Calculated properties

| Formula | Symmetry | System | Theory | Remark | Result |
|---|---|---|---|---|---|
| amorphous oxide of In and Zn in the atomic ratio 5:1 | - | Zn atom (bonded to 4 O; 3.55 Å from the defect) at an O vacancy (charge 0; the missing O was bonded to 3 In; nearest metals In at 1.8 Å, In at 1.9 Å, In at 2.2 Å, Zn at 3.4 Å and Zn at 3.5 Å) | DFT-r2SCAN | not checked against measurements; a learned potential made the glass; it may ionize in a larger cell; includes a lasting rearrangement of the glass; with the core hole its sign may differ | initial-state Zn 1s core-level binding energy shift relative to the Zn average in the defect-free film 0.42 eV; initial-state chemical shift of the Zn 1s XPS binding energy from the same atom's defect-free value 0.17 eV |
| Zr segregant at the Ta-terminated Rh(111)/WC-type TaN(0001) coincidence interface | - | one solute atom per 1.00 nm², matched at 16:13 surface cells, rotated by 13.9°, TaN strained by 1.5% and 1.5% | DFT-PBEsol | the same calculation in r2SCAN missed its lab check; an idealized interface, with no sites tried inside the TaN; the conductor would break within itself first | free-surface minus interface segregation energy per solute atom (Rice-Wang, negative = embrittling), with the solute on the TaN fracture surface 2.24 eV |
| α-GaN | - | point defect Pd_Ga, charge -1, spin 1, about Cs symmetry, nucleus: Ga with 4 N at 1.90 to 1.96 Å, 3.24 Å from the atom with the most spin, mean of 2 alike | DD-PBE0 on HSE06 geometries | - | ⁶⁹Ga quadrupole coupling constant -12.9 MHz; local spin population from Voronoi analysis 0.002 electrons |
| homogeneous gas reaction in which BH(CH3)2 and AlH3 swap ligands to yield BH2CH3 and AlH2(CH3) | - | - | PW6B95-D3(BJ)//ωB97X-D3(BJ) | not checked against measurements | ΔHr(T = 298 K) 10.9 kJ/mol |
| amorphous oxide of In and Zn in the atomic ratio 1:3 | - | Zn atom (bonded to 4 O and 1 H; to 4 O without the defect; 1.73 Å from the defect) at two interstitial H from a split H2 (charge 0; as one H on metal and a hydroxyl; the metals nearest to either H are Zn at 1.6 Å, Zn at 1.7 Å, Zn at 2.5 Å, Zn at 2.5 Å and In at 2.7 Å) | LAK on r2SCAN geometries | such values missed their lab check; a learned potential made the glass; includes a lasting rearrangement of the glass | nuclear quadrupole coupling constant C_Q of ⁶⁷Zn -20.2 MHz |
| monoclinic HfO2 | P21/c | Nb_Hf–Si_Hf complex, charge 0, spin 1/2, about C1 symmetry, nucleus: Nb with 7 O at 2.01 to 2.27 Å, part of the defect and with the most spin | DFT-HSE06 | not checked against measurements; the sign means little, as η is near 1 | ⁹³Nb NQCC -79.4 MHz; nuclear quadrupole coupling asymmetry η 0.91 |
| a-InGaZnO4 obtained at a quenching rate of 3 K ps⁻¹ | - | hydroxyl's O at interstitial H (charge +1) | HSE06 ΔSCF on r2SCAN geometries | a learned potential made the glass; without the cell's charged background, about 0.2 eV higher per unit of positive charge; some sites include a lasting rearrangement of the glass | O 1s BE shift vs. the defect-free film's O mean (average of 33 sites) 1.27 eV; O 1s core-level binding energy shift relative to the O average in the defect-free film (minimum over 33 sites) 0.75 eV; highest of 33 site-resolved oxygen 1s binding-energy shifts, with the oxygen mean in the defect-free film taken as zero 1.85 eV; mean shift in O 1s core-electron binding energy (ΔCEBE) across the 3 sites whose first coordination shell is 2 In, measured from the O average in the defect-free film 1.12 eV; site-averaged oxygen 1s core-electron binding energy shift (ΔCEBE) for the 5 sites bonded to 2 indium and 1 zinc atoms, relative to the oxygen mean in the defect-free film 1.55 eV; site-averaged oxygen 1s core-electron binding energy shift (ΔCEBE) for the 4 sites bonded to 1 indium and 1 gallium atoms, relative to the oxygen mean in the defect-free film 1.08 eV |
| monoclinic ZrO2 | P21/c | point defect Li_Zr, charge -2, spin 1/2, about C1 symmetry, nucleus: O with 3 Zr at 2.05 to 2.20 Å, 2.72 Å from the atom with the most spin | DD-PBE0 on HSE06 geometries | this charge is never the stable one; the sign means little, as η is near 1 | ¹⁷O NQCC -1.16 MHz |
| the reaction SiH3N(CH3)2* → SiH2N(CH3)2* + H* on Si-terminated NiSi2(111) precovered with 15.6 Ni per nm² | - | 1.15 nm² cell | rev-vdW-DF2 | this method missed its lab check on clean surfaces' barriers; it binds differently on the clean surface | transition-state destabilization relative to the clean surface, both energies referenced to the gas (positive = less stable) -1.18 eV |
| c-In2O3 | - | point defect Au_In, S6-symmetric In site, neutral, 1e20 defects/cm³ | PBEsol (partly with r2SCAN force constants) + T-matrix and Boltzmann transport | the same calculation in r2SCAN missed its lab check | average rate of phonon scattering by defects at 0.5 THz 0.042 ns⁻¹; average rate of phonon scattering by defects at 1 THz 0.61 ns⁻¹; average rate of phonon scattering by defects at 1.5 THz 3.3 ns⁻¹; average rate of phonon scattering by defects at 2 THz 14 ns⁻¹; average rate of phonon scattering by defects at 3 THz 42 ns⁻¹; average rate of phonon scattering by defects at 4 THz 53 ns⁻¹ |
| wurtzite ZnO | P63mc | interstitial N, charge 0, spin 1/2, about Cs symmetry, nucleus: N with 1 O at 1.36 Å and 2 Zn at 1.93 to 1.94 Å, part of the defect and with the most spin | PBEsol on HSE06 geometries | - | isotropic part of the nitrogen-14 hyperfine tensor 20.5 MHz; nitrogen-14 anisotropic hyperfine parameter (A∥ − a)/2 33.8 MHz; e²Qq/h (¹⁴N) -5.11 MHz; local spin population from Voronoi analysis 0.673 electrons |
| CH3C(O)2CHC(CH2)O adsorbed on the Ir(100) surface | - | - | rev-vdW-DF2 | - | total net Bader charge summed over the adsorbate atoms -1.29 e; change in work function due to adsorption of one adsorbate per 1.19 nm² -0.77 eV; highest unscaled harmonic adsorbate frequency ω_max 3078 1/cm |
| bixbyite Y2O3 | - | point defect Cl_O, charge 0, spin 1/2, about C1 symmetry, nucleus: Cl with 4 Y at 2.53 to 2.75 Å and 1 O at 2.89 Å, part of the defect, 2.64 Å from the atom with the most spin | DD-PBE0 on HSE06 geometries | the isotropic part lacks core polarization | Fermi contact term for ³⁵Cl 10.8 MHz; ³⁵Cl dipolar hyperfine constant T (A∥ = a_iso + 2T) 0.58 MHz |
| gaseous RuEt | - | name: ethylruthenium | binary-encounter-Bethe (BEB) theory on G0W0 levels//ωB97X-D3(BJ) | not checked against measurements; a species has a lower, rearranged form | σ_ion (total, electron impact, 8 eV) 0.327 Å²; σ_ion (total, electron impact, 10 eV) 1.33 Å²; σ_ion (total, electron impact, 12 eV) 2.60 Å²; σ_ion (total, electron impact, 15 eV) 4.73 Å²; σ_ion (total, electron impact, 20 eV) 7.94 Å²; σ_ion (total, electron impact, 30 eV) 11.9 Å² |
| gaseous W(CO)4(thf) | - | name: tetracarbonyl(tetrahydrofuran)tungsten | binary-encounter-Bethe (BEB) theory on G0W0 levels//ωB97X-D3(BJ) | not checked against measurements | σ_ion (total, electron impact, 8 eV) 0.506 Å²; σ_ion (total, electron impact, 10 eV) 1.90 Å²; σ_ion (total, electron impact, 12 eV) 3.11 Å²; σ_ion (total, electron impact, 15 eV) 5.35 Å²; σ_ion (total, electron impact, 20 eV) 11.5 Å²; σ_ion (total, electron impact, 30 eV) 20.9 Å² |
| CH3CH(CH3)OH(a) → CH3CH(CH2)OH(a) + H(a) on Ru(0001) precovered with 1.3 2,4-dimethylpentadienyl/nm² | - | 1.59 nm² cell, dmpd: 2,4-dimethylpentadienyl | harmonic transition-state theory on rev-vdW-DF2 | this method missed its lab check on clean surfaces' barriers; may be too fast, as any rise to the separated fragments isn't counted | log₁₀ of the forward rate constant kf (s⁻¹) at 200 °C 6.3; log₁₀ of the forward rate constant kf (s⁻¹) at 300 °C 7.3; log₁₀ of the forward rate constant kf (s⁻¹) at 400 °C 8.0 |
| zinc-blende SiGe | F-43m | interstitial vanadium (V, which isn't a vacancy), an ordered alloy, charge +1, spin 2, about Td symmetry, nucleus: V with 4 Si at 2.51 Å and 6 Ge at 2.80 to 2.82 Å, part of the defect and with the most spin | DD-PBE0 on HSE06 geometries | the ground state is unsure; a mean over unlike nuclei or directions | local spin population from Voronoi analysis 2.624 electrons |
| 4-layer MoS2 slab with stacking order AbA-BcB-AbA-BaB | - | sites lettered from the bottom, anions in capitals | rev-vdW-DF2 | not checked against measurements; this method probably binds layers somewhat too strongly | binding energy per interface between layers 22.69 meV/Å² |
| cleavage of the Sc–N bond by HF in water for the ScCl2(H2O)-NHSc(OH)2(H2O) cluster model of ScN | - | 3 further explicit waters, etchant at 1 mol/L, a path on which the metal first binds the new group | LC-ωPBE-D3(BJ)/SMD//B3LYP-D4 | this method missed its lab check; the change with temperature is unreliable; the metal has fewer neighbors than in many solids, so may react far more easily than its film; the metal may hold too few waters; ωB97M-V's barriers on metals are below measured ones; forms with a further bridge, which can be much lower, were left out | log10 of the per-bond transition state theory rate in s⁻¹ at 80 °C in 1 M etchant 3.1 |
| 4H-SiC | - | Cl_C–Ga_Si complex, 4H polytype, charge +1, spin 1/2, on the hexagonal site of C and the hexagonal site of Si, about Cs symmetry, nucleus: Ga with 3 C at 1.93 Å and 1 Cl at 2.36 Å, part of the defect, 3.9 Å from the atom with the most spin | PBEsol on HSE06 geometries | rough, as it's sensitive to the k-mesh; the isotropic part lacks core polarization | Fermi contact term for ⁶⁹Ga 8.91 MHz; dipolar hyperfine coupling T(⁶⁹Ga) (A∥ = A_iso + 2T) 0.14 MHz |
| the reaction Ni(tmeda)Cl2(g) + chd(g) → Ni(s) + tmeda(g) + C6H6(g) + 2 HCl(g) | - | chd: 1,3-cyclohexadiene, tmeda: tetramethylethylenediamine | CCSD(T) with measured sublimation enthalpies | - | enthalpy of reaction at 298 K 1.26 eV |
| bare W(110) | - | N atom (bonded to H and 2 C, and to W of the surface) of intact adsorbed HNMe2, coverage 0.88 per nm² | r2SCAN ΔSCF on r2SCAN+rVV10 geometries | not checked against measurements | core-level N 1s binding-energy shift (relative to N bonded to H and 2 C in gaseous HNMe2, after adding the adsorbate-free surface's work function) 0.13 eV; initial-state part of the N 1s shift (relative to N bonded to H and 2 C in gaseous HNMe2, after adding the adsorbate-free surface's work function) 3.13 eV; final-state (screening) part of the N 1s shift (relative to N bonded to H and 2 C in gaseous HNMe2, after adding the adsorbate-free surface's work function) -3.00 eV |
| bare Si(111), with adatoms and rest atoms (2×2) | - | surface Si atom (bonded to 3 Si, and to C of the adsorbate; 1.0 Å below the adsorbate-free surface's top heavy atom) beside intact adsorbed aniline, coverage 0.65 per nm² | PBEsol ΔSCF on r2SCAN+rVV10 geometries | the real surface's full reconstruction is left out | Si 2p3/2 BE (vs. E_vac of the adsorbate-free surface, one-point calibration to experiment) 104.37 eV; Si 2p3/2 relative binding energy (substrate line set to zero) 0.15 eV |
| (101)-oriented alpha-cristobalite SiO2 with 4.9 Q3 Si-OH surface sites per nm² | - | band of the antisymmetric C-H stretch of CH3 bonded to Si (6 modes per cell) at the reacting site before the step O-SiMe3* + BCl3 → O-BCl2* + SiMe3Cl (earlier: SiMe3(NMe2) binds at O-H and loses NMe2 as HNMe2), 1.6 nm² cell | r2SCAN+rVV10 | such values missed their lab check in r2SCAN+rVV10 | harmonic frequency ω of the band's lowest-frequency mode 3089 1/cm; ν̃_harm of the band's highest-wavenumber component 3098 1/cm; ν̃_harm (E ⊥ surface) 3097 1/cm; ν̃_harm for in-plane polarised light 3091 1/cm |
| bare β-Si3N4(0001) | - | Cl atom (in Cl3Si; bonded to Si; one of 3 alike) of the adsorbed product of the step SiCl3* → SiCl2* + Cl* (earlier: Si2Cl6 dissociates at its bond to SiCl3; SiCl3 = trichlorosilyl), coverage 0.67 per nm² | HSE06 ΔSCF on r2SCAN+rVV10 geometries | not checked against measurements; the surface is metastable, as it has a lower form; the product may have lower forms | Cl 2p3/2 core-level shift (CLS) from the line of Cl bound to Si in gas-phase Si2Cl6 -1.91 eV |
| a shorted capacitor of wurtzite Al0.67Sc0.33N (0001) between Mo(110) electrodes | - | 8 cation planes thick, ordered alloy with zigzag chains of the rarer cation, bcc Mo strained to fit the film, abrupt single-domain model, with 1/3 N removed for each outermost cation at its top interface, polarized toward the top interface | PBEsol on r2SCAN+rVV10 geometries | the same calculation in HSE06 missed its lab check | electron SBH at the interface on the tail side of the polarization vector 0.84 eV; electron Schottky barrier height with polarization pointing toward the interface 0.79 eV; hole barrier Φh at the interface with negative bound polarization charge 1.98 eV; Φp (P pointing toward the interface) 2.03 eV |
| carbon interstitial (C_i) in the vicinity of the Al2O3–4H-SiC(0001) interface | - | 4.4 Å into the 4H-SiC from interface 1, the Si face, (0001), of 4H-SiC against Al2O3, bonded to 1 C + 2 Si at charge +2, bonded to 1 C + 3 Si at charge -2 | DFT-HSE06 | one site in one model; this method missed its lab check | isotropic C-13 hyperfine coupling of the atom with the most spin at charge state +1 24.4 MHz |
| a-Al2O3-coated a-InGaZnO4 | - | Al atom (bonded to 4 O at 1.77 to 1.96 Å and 1 F at 1.78 Å; bonded to the added F; 3.3 Å into the amorphous Al2O3 from the other interface) at an O vacancy with added 2 F (charge 0; 5.6 Å into the amorphous Al2O3 from the interface) in a stack | PBEsol ΔSCF on HSE06 geometries | atoms' shifts narrowly missed their lab check; one small model of the interface; the frozen core made Al's shifts 12% off in test molecules | ΔEB(Al 2p) referenced to the average line position inside the a-Al2O3 layer without the defect 0.57 eV; Al 2p ΔBE (initial-state part, ref. mean BE inside a-Al2O3 without the defect) 0.51 eV; final-state contribution to the Al 2p core-level shift relative to the mean line inside defect-free amorphous Al2O3 0.06 eV |
| amorphous mixed oxide of indium, gallium and zinc in the atomic proportions 2:3:1 | - | In atom (bonded to 6 O; 3.54 Å from the defect) at interstitial H (charge -1; as H on metal; nearest metals Ga at 1.7 Å, Zn at 1.8 Å, Ga at 2.7 Å, Ga at 3.1 Å and In at 3.2 Å) | DFT-r2SCAN | such values missed their lab check, which had only other elements; a learned potential made the glass; usually not the lowest form at this charge | ¹¹⁵In nuclear quadrupole coupling constant (C_Q) -235 MHz; asymmetry parameter of the nuclear quadrupole interaction 0.17 |
| Ir1 O2 | P42/mnm | point defect Fe_Ir | PBEsol on r2SCAN geometries | - | magnetic moment on the Fe atom 1.05 Bohr magnetons |
| clean (111) surface of aluminum | - | O atom (in O3Ru; bonded to Ru, and to 2 Al of the surface; one of 2 alike) of reacted RuO4 (split into O3Ru (on Al) and O (on Al)), coverage 0.91 per nm² | RPBE ΔSCF on r2SCAN+rVV10 geometries | its lab check passed, but had no case like this; other products may be lower | O 1s BE (vs. EF, one-point calibration to experiment) 530.71 eV |
| zircon (ZrSiO4) | - | P_Si–P_Si complex, charge +1, spin 1/2, about Cs symmetry, nucleus: O with 1 Si at 1.61 Å and 2 Zr at 2.18 to 2.21 Å, 2.18 Å from the atom with the most spin | PBEsol on HSE06 geometries | this charge is never the stable one; the sign means little, as η is near 1 | ¹⁷O NQCC 2.43 MHz |